DFT results

We ran r²SCAN on CsKAg2O4 (space group C2, #5) (under biaxial strain of -1% in the (001) plane) and found that its strain energy Es is 0.566 meV/atom and its average of the two in-plane principal stresses (tension taken as positive) is -0.400 GPa.

When TiTa2C3 (space group C2/m, #12) is calculated with TM, the mean atomic volume is 10.7 Å^3/atom.

We ran GGA-PBEsol on Rb2LiLuF6 (space group Fm-3m, #225) and found that its arithmetic mean of the Voigt and Reuss shear moduli is 19.53 GPa, its modulus of elasticity (Hill average) is 50.91 GPa, its C11 is 58.82 GPa, its C12 is 35.35 GPa and its C44 is 27.48 GPa.

We ran HSE on Sc2VZnN (space group P4/mmm, #123) and found that its density of states within about 0.2 eV of the Fermi energy is 0.233 states/eV per atom, its spin polarization around the Fermi energy is -17.05 % and its max. atomic spin moment ms is 1.699 μ_B.